compound, space group, system, method, remark, result
Sm₃AuO₆, P-1, conduction-band electrons, HSE, -, Seebeck coefficient at 300 K and a carrier concentration of 1e+18 cm⁻³ -633 μV K⁻¹; Seebeck coefficient at 300 K and a carrier concentration of 1e+19 cm⁻³ -435 μV K⁻¹; Seebeck coefficient at 300 K and a carrier concentration of 1e+20 cm⁻³ -237 μV K⁻¹; Seebeck coefficient at 300 K and a carrier concentration of 1e+21 cm⁻³ -58 μV K⁻¹
Li₂CrVO₄, C2/m, 600 K, r2SCAN+U, -, median group velocity vg of the heat carriers in the most thermally resistive direction 3.2 km s⁻¹; median lifetime of the phonons responsible for heat conduction along the hardest heat-flow direction 2.6 ps
GaAl₂VO₆, R3, 300 K, r2SCAN+U, -, cubic anharmonic force as a percentage of the harmonic force at classical thermal displacements 12; four-phonon percentage of the total scattering rate of heat-carrying phonons 3; percentage contribution of tunneling to thermal conductivity 4
Ag₂P₃, C2/m, -, r²SCAN, -, E_form -0.03 eV per atom
Mg₆CdZnO₈, P4/mmm, -, r²SCAN, -, maximum phonon frequency 708 1/cm; highest long-wavelength LO phonon frequency ωLO 708 1/cm; average phonon frequency ⟨ω⟩ 345 1/cm; Debye temperature ΘD based on the mean phonon frequency ⟨ω⟩ 663 K; maximum phonon gap width Δω_max 8 1/cm; ZPE 64.2 meV atom⁻¹
CaSnB₂S₆, R-3, -, r²SCAN, -, "square root of the c-axis mean-square displacement (MSD) of S at 298 K 0.148 Å; root mean square atomic displacement (S, ⊥ c, 298 K) 0.106 Å"
Zn₃In₂Te₆, R3, -, r2SCAN + SOC, "The undoped crystal's own electrons and holes change the coefficient by 10 μV/K or more up to 10¹⁸ per cm³ at 900 K, and the second set's often at heavier doping and lower temperature too. Those values hang on the gap, and on giving electrons and holes the same relaxation time. r2SCAN usually makes a gap too narrow. HSE06 gives these bands a gap of 1.25 eV", "intrinsic charge-carrier density (ni, 600 K) 1.6e+15 cm^-3; intrinsic charge-carrier density (ni, 900 K) 9.4e+16 cm^-3"
Sr2AgAl3, Cm, -, r²SCAN, -, "resistivity temperature coefficient α at 300 K 0.36 % per K; specific electrical resistance at 77 K 8.0 μΩ-cm; ρ_wire (8 nm, 300 K, best of three axes) 48 μΩ-cm; 300 K current-weighted mean free path of conduction electrons 5.1 nm; τ_Drude (300 K) 8.1 fs; electronic part of the thermal conductivity at 300 K derived from the electrical resistivity via the W–F law 15 W/(m·K)"